r²SCAN+rVV10 predicts that the band of the O-H stretch of OH bonded to Si (one mode per cell) at the reacting site after the step O-H* + O-Hf(NEtMe)3* → (O)2Hf(NEtMe)2* + HNEtMe (earlier: Hf(NEtMe)4 binds at O-H and loses NEtMe as HNEtMe) on amorphous SiO₂ surface with 4.1 OH groups per nm² (supercell cross-section 1.5 nm²) (remark: not checked against measurements; one small patch, and a learned potential made the glass; the product may have lower forms) has a per-cell infrared absorption intensity for light polarized normal to the surface of 0.6 km/mol.
r²SCAN+rVV10 predicts that the band of the Ge-H stretch of GeH3 bonded to Si (one mode per cell) at the reacting site after the step GeH4(g) → GeH3* + H* (at two bonded surface atoms (bare Si and bare Si)) on otherwise hydrogen-covered silicon (110) face (supercell cross-section 1.3 nm²) (remark: not checked against measurements; this method's intensities are noisy on Si and Ge, and weak ones by twofold or more; the product may have lower forms) has a per-cell infrared absorption intensity for light polarized normal to the surface of 0.0 km/mol.
PBEsol gives the band of the antisymmetric C-H stretch of CH3 bonded to N (the 2nd highest in wavenumber of 3 such; one mode per cell) at the reacting site after the step N-H* + HfCp(NMe2)3 → N-Hf(C5H5)(NMe2)2* + HNMe2 on β-Si₃N₄(0001) functionalized with NH₂ at 6.0/nm² and NH at 6.0/nm² (supercell cross-section 1.5 nm²) (remark: not checked against measurements; the product may have lower forms) a per-cell infrared absorption intensity for light polarized normal to the surface of 0.0 km/mol.